First-principles data

We ran r²SCAN-D4//ωB97X-D3(BJ) on the gas-phase dissociation MnMe(CO)4 → Mn(CO)4 + CH3 (remark: not checked against measurements; a ground state's spin is unsure) and found that its bond dissociation energy at 0 K is 2.05 eV. We ran transition-state theory on HSE06-D3(BJ)//r²SCAN+rVV10 on the reaction HfCl4 → HfCl3* + Cl* at a full inhibitor layer of (dimethylamino)trimethylsilane (bound by SiMe3(NMe2) + H* → SiC3H9* + C2H7N; 2.5 per nm²) on amorphous HfO2 with 6.7 OH per nm² (1.19 nm² cell, gas at 10 Pa) (remark: not checked against measurements; a higher saddle may lie on the way; from a constrained structure, not a true saddle; one patch of a glass that a learned potential made; with estimated vibrations) and found that its activation energy for reaction out of the adsorbed state from the Arrhenius equation at 250 °C is 0.38 eV, its log10 of the first-order rate constant for reaction of the adsorbed species, in s⁻¹, at 250 °C is 9.8, its log10 of the reverse rate constant in s⁻¹ at 250 °C is 7.3 and its log10(forward TOF / s⁻¹) at 250 °C, without the back reaction is 4.1. We ran DFT-r2SCAN on an O atom (bonded to 1 Ga and 2 Zn; 4.00 Å from the defect) at an O vacancy holding one H (charge +1; as H on metal; the missing O was bonded to 4 Zn; nearest metals Zn at 1.8 Å, Zn at 2.0 Å, Zn at 2.5 Å, Zn at 3.0 Å and Ga at 3.0 Å) in amorphous GaZnO_x (Ga/Zn = 1/2) (remark: such values missed their lab check; a learned potential made the glass) and found that its ¹⁷O C_Q is 5.05 MHz and its asymmetry parameter of the nuclear quadrupole interaction is 0.58. When gadolinium-doped Ga0.75Sc0.25N, rocksalt phase, doping level 8.33% of cation sites (zero external stress, random alloy modelled by one Ga32Sc12Gd4N48 SQS) is calculated with DFT-r2SCAN (remark: the same calculation in r2SCAN+rVV10 missed its lab check), the E − Ewz is 462.4 meV per formula unit. When an extra Rh atom in amorphous TaB2 (relaxed from the largest voids, mean over sites) is calculated with DFT-r2SCAN (remark: this method missed its lab check; a learned potential made the glass; other atoms move most in some hops; single hops understate the barrier to diffusion), the migration barrier of the lowest-energy single hop, relative to its starting site is 1.88 eV and the insertion energy at the transition state of the easiest hop, with respect to bulk Rh is 1.83 eV. When a copper substitutional on zinc in ZnO (zinc oxide) (charge 0, spin 1/2, about Cs symmetry, nucleus: Zn with 4 O at 1.96 to 1.99 Å, 3.17 Å from the atom with the most spin) is calculated with r²SCAN on HSE06 geometries (remark: its structure isn't quite that of the measured centre), the zinc-67 nuclear quadrupole coupling constant (NQCC) is -4.28 MHz and the Voronoi spin population of the atom is 0.003 electrons. We ran DFT-r2SCAN on an O atom (bonded to 1 In, 1 Ga and 2 Zn; 3.97 Å from the defect) at interstitial H (charge -1; as a hydroxyl; nearest metals Zn at 2.4 Å, Zn at 2.4 Å, Ga at 2.5 Å, Zn at 2.6 Å and Ga at 2.8 Å) in amorphous indium gallium zinc oxide with an atomic ratio of In:Ga:Zn = 4:2:3 (remark: such values missed their lab check; a learned potential made the glass; it may ionize in a larger cell; metals trap two of the electrons, and in HSE06 such forms are almost never as stable as charge +1) and found that its ¹⁷O C_Q is -2.57 MHz and its asymmetry parameter of the nuclear quadrupole interaction is 0.09. We ran ωB97M-V//ωB97X-D3(BJ) on the gas-phase reaction H2O + Si(OCH3)(OSiH3)3 → Si(OH)(OSiH3)3 + CH3OH (second reactant: a molecular model of a methoxy group; surface modeled: silica) (remark: not checked against measurements) and found that its activation enthalpy at 298 K relative to the separated reactants on the singlet surface is 275.0 kJ mol⁻¹. We ran HSE06 on r²SCAN geometries on an O vacancy (charge +1) in amorphous indium gallium zinc oxide with an atomic ratio of In:Ga:Zn = 2:1:3 (remark: not checked against measurements; a learned potential made the glass; such forms are almost never the stable ones; most sites may ionize in a larger cell; some sites aren't minima in HSE06) and found that its standard deviation σ of the entire electron paramagnetic resonance spectrum due to indium, gallium and hydrogen hyperfine splittings, mean of 17 sites is 257.3 mT, its minimum standard deviation of the full EPR spectrum due to In, Ga and H hyperfine coupling among 17 sites is 39.1 mT, its σ of the entire EPR pattern (In, Ga and H hfs), max of 17 sites is 525.2 mT and its 1σ scatter over 17 sites in the square root of the second central moment of the full ESR spectrum from In, Ga and H hyperfine splittings is 160.8 mT. We ran transition-state theory on optB88-vdW//r²SCAN+rVV10 (no better than guessing on published processes) on the initial uptake of tricarbonyl(1,3-cyclohexadiene)ruthenium after the inhibitor acetylacetone (enol) (100 Pa; a full layer wherever it stays) on bare Ru(0001) versus amorphous SiO2 with 4.1 OH per nm² (precursor at 10 Pa) (remark: r2SCAN+rVV10 missed its lab check on sticking probabilities; first steps on ideal surfaces, not a film's selectivity; one patch of a glass that a learned potential made; the limits are for a further step that takes 1 s or no time; the slab has a lower form; this approach missed its lab check on selectivity; uptake on Ru(0001) is rough; uptake on SiO2 may be too low) and found that its lower limit of the common logarithm of the Ru(0001)-to-SiO2 uptake-rate ratio at 150 °C is -10.7, its lower limit of the common logarithm of the Ru(0001)-to-SiO2 uptake-rate ratio at 250 °C is -8.8, its lower limit of the common logarithm of the Ru(0001)-to-SiO2 uptake-rate ratio at 350 °C is -7.4, its upper limit of log10 of the uptake rate on Ru(0001) over that on SiO2 at 150 °C is -2.3, its upper limit of log10 of the uptake rate on Ru(0001) over that on SiO2 at 250 °C is -0.3 and its upper limit of log10 of the uptake rate on Ru(0001) over that on SiO2 at 350 °C is -0.5. We ran ωB97M-V//ωB97X-D3(BJ) on the gas-phase formation of Rh(CH2CHCH2)2(OOH) and CH3CHCH2 from Rh(CH2CHCH2)3 and H2O2 by protonolysis (remark: this method missed its lab check on transition metals' reaction enthalpies) and found that its molar reaction enthalpy ΔrH at T = 298 K is 32.2 kJ mol⁻¹, its reaction free energy ΔG at 100 °C and 1 bar is 24.1 kJ mol⁻¹, its reaction free energy ΔG at 200 °C and 1 bar is 22.2 kJ mol⁻¹, its reaction free energy ΔG at 300 °C and 1 bar is 20.3 kJ mol⁻¹ and its reaction free energy ΔG at 400 °C and 1 bar is 18.5 kJ mol⁻¹. When 2H-WS2 (P63/mmc) substitutionally doped with phosphorus to 5.7×10²⁰ cm⁻³ (1.56% of the sulfur sites) (ordered uncharged dopants in a bulk layered crystal, r2SCAN+rVV10-optimized lattice of the undoped material, spin-orbit effects ignored) is calculated with LAK on r²SCAN+rVV10 geometries (remark: not checked against measurements), the scattering potential of the dopant for valence band holes (product of cell volume and r.m.s. matrix element, wave vector change 0.57 Å⁻¹, 0.52 eV from the band edge) is 110 eV Å³. When Hf(CH3NCH2)(N(CH3)2)3 on the Hf/N-terminated HfN(100) surface is calculated with optB88-vdW//rev-vdW-DF2 (remark: the same calculation in rev-vdW-DF2 missed its lab check; the program warned about an electronic state), the ΔE_form (ref. Hf(s), CH4(g), NH3(g), H2(g)) is 1.58 eV. When the initial uptake of (cyclopentadienyl)tris(dimethylamido)hafnium after the inhibitor diethyl sulfide (100 Pa; a full layer wherever it stays) on pair of bare Cu(111) and, as its reference, amorphous SiO2 with 4.1 OH/nm² (partial pressure of the precursor: 10 Pa) is calculated with transition-state theory on optB88-vdW//r²SCAN+rVV10 (no better than guessing on published processes) (remark: r2SCAN+rVV10 missed its lab check on sticking probabilities; first steps on ideal surfaces, not a film's selectivity; one patch of a glass that a learned potential made; the slab has a lower form; this approach missed its lab check on selectivity; uptake on Cu(111) is rough), the log10 uptake rate on Cu(111) minus log10 uptake rate on SiO2 at 150 °C is -0.1, the log10 uptake rate on Cu(111) minus log10 uptake rate on SiO2 at 250 °C is -0.8 and the log10 uptake rate on Cu(111) minus log10 uptake rate on SiO2 at 350 °C is -1.6. We ran DFT-r2SCAN on the Σ5 (430)/(100)[001] asymmetric tilt grain boundary in CsCl-type IrAl (remark: not checked against measurements) and found that its specific grain boundary energy is 1.522 J m-2 and its excess volume divided by interface area, δV is 0.51 angstrom. We ran binary-encounter-Bethe (BEB) theory on Hartree-Fock orbitals with an ωB97M-V threshold on gaseous RhCl4 (name: rhodium tetrachloride) (remark: not checked against measurements; its ionization threshold is unsure; Hartree-Fock's electronic state may differ from DFT's) and found that its total electron-impact ionization cross section at 12 eV is 0.0930 Å², its total electron-impact ionization cross section at 15 eV is 1.33 Å², its total electron-impact ionization cross section at 20 eV is 4.88 Å², its total electron-impact ionization cross section at 30 eV is 9.99 Å², its total electron-impact ionization cross section at 50 eV is 14.4 Å² and its total electron-impact ionization cross section at 70 eV is 15.4 Å². When BH adsorbed on the Rh(111) surface is calculated with rev-vdW-DF2, the net atoms-in-molecules (AIM) charge of the adsorbate is 0.23 e, the ΔΦ_ads at an area of 1.01 nm² per adsorbate is 0.04 eV and the harmonic ν_max of the adsorbate is 2502 1/cm. When a Ga atom (neighbours O at 1.82, 1.83 and 1.90 Å; H at 2.20 Å; nearest metal Zn at 2.74 Å; 1.72 Å from the defect) with the most spin in its sphere at an O vacancy holding one H (charge 0; as H on metal; the missing O was bonded to 1 In, 2 Ga and 1 Zn; nearest metals Ga at 1.7 Å, In at 1.8 Å, Ga at 2.1 Å, Zn at 2.6 Å and Zn at 3.6 Å) in amorphous indium gallium zinc oxide with an atomic ratio of In:Ga:Zn = 1:2:1 is calculated with DFT-r2SCAN (remark: not checked against measurements; a learned potential made the glass; this method's Ga and In couplings were 30 to 70% too small in two measured radicals; the isotropic part lacks core polarization; this form is never the stable one in HSE06), the isotropic ⁶⁹Ga hyperfine interaction A_iso is 1295 MHz, the smallest-magnitude principal value of the ⁶⁹Ga hyperfine tensor is 1229 MHz, the intermediate-magnitude principal component of the gallium-69 hyperfine interaction is 1234 MHz and the principal ⁶⁹Ga hyperfine coupling constant of largest magnitude is 1422 MHz. We ran DFT-PBEsol on the polar Pca2₁ phase of ZrO2 with 6.25 cat.% La and 6.25 cat.% Nb ((001) film, -2% biaxial strain, Zr28La2Nb2O64 SQS cell, single domain, axis 1 = long axis, axis 3 ∥ P (fluorite reference)) (remark: not checked against measurements) and found that its elastic stiffness constant C11 is 398 GPa, its elastic stiffness constant C22 is 374 GPa, its elastic stiffness constant C33 is 378 GPa, its elastic stiffness constant C23 is 148 GPa, its elastic stiffness constant C13 is 138 GPa and its elastic stiffness constant C12 is 183 GPa. When Si-terminated fluorite NiSi2(111) with a flat, clean surface (as-cut d12 = 0.78 Å, second layer (Ni), 151 Å² surface cell) is calculated with r²SCAN + Boltzmann transport (remark: this method missed its lab check on pure metals), the degree of diffuse electron scattering, 1 - p (0 when purely specular) is 0.495, the surface-scattering contribution to the resistivity–thickness product per surface, thick-film limit is 15.02 μΩ cm nm, the drift-momentum loss fraction 1 − p on electron scattering, as calculated before relaxation (specular = 0) is 0.498 and the (ρ − ρ_bulk)·d per surface of a thick film in the fully diffuse limit is 30.32 μΩ cm nm. When an O atom (neighbours Ga at 1.81 Å (which has 5 O), Ga at 1.89 Å (3 O), Ga at 2.09 Å (5 O); 3.28 Å from the defect) at an O vacancy holding one H (charge 0; as H on metal; the missing O was bonded to 3 Ga; nearest metals Ga at 1.9 Å, Ga at 1.9 Å, Ga at 2.0 Å, Ga at 3.1 Å and Ga at 3.6 Å) in amorphous InGaO_x (In/Ga = 1/5) is calculated with DFT-r2SCAN (remark: not checked against measurements; a learned potential made the glass; this form is never the stable one in HSE06), the Fermi contact coupling A_iso of ¹⁷O is -29.9 MHz, the smallest-magnitude ¹⁷O A-tensor principal component is -20.0 MHz, the intermediate-magnitude principal value of the ¹⁷O hyperfine tensor is -20.4 MHz and the largest-magnitude principal value of the ¹⁷O hyperfine tensor is -49.4 MHz. We ran LC-ωPBE-D3(BJ)/SMD//B3LYP-D4 on the aqueous cleavage of the Si-N bond of Si(NHSiH3)2F-NHSiH3 (a cluster model of silicon nitride) by F⁻ with NH4⁺ (3 further explicit waters, etchant at 1 mol/L, its parts already together, associative path) (remark: this method missed its lab check) and found that its Gibbs free energy change from the separated reactants to the product complex at 25 °C is -15.0 kJ mol⁻¹. We ran B2GP-PLYP-D3(BJ)//ωB97X-D3(BJ) on the vapor-phase elimination of atomic F from GeHF3 to give GeHF2 (remark: not checked against measurements) and found that its bond dissociation energy at 0 K is 5.47 eV. When the vapor-phase elimination of atomic O from FeOBr2 to give FeBr2 is calculated with ωB97M-V//ωB97X-D3(BJ) (remark: not checked against measurements; unsure, as CCSD(T) disagrees), the bond dissociation energy at 0 K is 1.87 eV.